DFT results

intermetallic Ti4Al5 (110) surface (I4/mmm, tetragonal), 6.1 Å film by DFT-PBEsol -> average DOS within approximately ±0.2 eV of the Fermi level 1.212 states/eV per atom